DFT results

monoclinic Ta2Se3 (10-1) deposited on 1:2 ordered perovskite Ba3MgNb2O9 (11-20)
functional: r2SCAN+rVV10 with HSE06 band edges
remark: this method failed a lab check: a barrier's change between two metals on one substrate
n-type SBH: 0.468 eV
p-type SBH: 3.79 eV

film of ScGe on SiGe (001)
functional: r2SCAN with HSE06 band edges
n-type SBH: 0.515 eV
p-type SBH: 0.519 eV

cubic Laves phase PrPt2 (110) deposited on cubic Li3Sb (110), fit 2
functional: r2SCAN+rVV10 with HSE06 band edges
remark: this method failed a lab check: a barrier's change between two metals on one substrate; 4f levels left out
n-type SBH: 0.623 eV
p-type SBH: 0.405 eV

Ti5Ge3 on InAs(001)
functional: r2SCAN with HSE06 band edges
remark: this method failed a lab check: a barrier's change between two contacts on one III–V crystal; this method failed a lab check: a barrier's change between two nitrides or other such compounds on Si or Ge
n-type SBH: -0.249 eV
p-type SBH: 0.498 eV

P63/mmc Ti(0001) on P21/c Ba2Bi2O5(100)
functional: r2SCAN+rVV10 with HSE06 band edges
remark: this method failed a lab check: a barrier's change between two metals on one substrate
n-type SBH: 0.735 eV
p-type SBH: 1.99 eV

Ir (001)/zircon-structured HfSiO4 (100)
functional: r2SCAN+rVV10 with HSE06 band edges
n-type SBH: 3.13 eV

film of Na on AlP (001)
functional: r2SCAN with HSE06 band edges
remark: this method failed a lab check: a barrier's change between two contacts on one III–V crystal; this method failed a lab check: a barrier's change between two nitrides or other such compounds on Si or Ge
n-type SBH: 0.831 eV
p-type SBH: 1.43 eV

rock-salt ThSe (100) deposited on 6H SiC (10-10)
functional: r2SCAN+rVV10 with HSE06 band edges
remark: this method failed a lab check: a barrier's change between two metals on one substrate
n-type SBH: 1.64 eV
p-type SBH: 1.28 eV

film of Sr on InAs (001)
functional: r2SCAN with HSE06 band edges
remark: this method failed a lab check: a barrier's change between two contacts on one III–V crystal; this method failed a lab check: a barrier's change between two nitrides or other such compounds on Si or Ge
n-type SBH: -0.889 eV
p-type SBH: 1.14 eV

W (111)/PtTe2 monolayer
functional: r2SCAN+rVV10 with HSE06 band edges
remark: the sheet didn't stay whole; this method failed a lab check: a barrier's change between two contacts, against spectra
n-type SBH: 1.15 eV
p-type SBH: -0.495 eV

hexagonal Ta5N6 (10-12) deposited on trigonal CaSb2O6 (10-11)
functional: r2SCAN+rVV10 with HSE06 band edges
remark: this method failed a lab check: a barrier's change between two metals on one substrate
n-type SBH: 0.291 eV
p-type SBH: 4.51 eV

CoSi2 on InP(110)
functional: r2SCAN with HSE06 band edges
remark: this method failed a lab check: a barrier's change between two contacts on one III–V crystal; this method failed a lab check: a barrier's change between two nitrides or other such compounds on Si or Ge
n-type SBH: 0.432 eV
p-type SBH: 0.904 eV

film of La on ZnS (110)
functional: r2SCAN with HSE06 band edges
remark: this method failed a lab check: a barrier's change between two contacts on one III–V crystal; this method failed a lab check: a barrier's change between two nitrides or other such compounds on Si or Ge
n-type SBH: 0.827 eV
p-type SBH: 2.53 eV

Zn (0001)/WSe2 monolayer
functional: r2SCAN+rVV10 with HSE06 band edges
remark: this method failed a lab check: a barrier's change between two contacts, against spectra
n-type SBH: 0.767 eV
p-type SBH: 0.982 eV

CsCl-type TbZn (100) deposited on cubic LiCl (100)
functional: r2SCAN+rVV10 with HSE06 band edges
remark: this method failed a lab check: a barrier's change between two metals on one substrate; 4f levels left out
n-type SBH: 2.28 eV
p-type SBH: 5.62 eV

Pnnm CuSe2(010) on Pnma SnSe(100)
functional: r2SCAN+rVV10 with HSE06 band edges
remark: this method failed a lab check: a barrier's change between two metals on one substrate
n-type SBH: 0.898 eV
p-type SBH: 0.0849 eV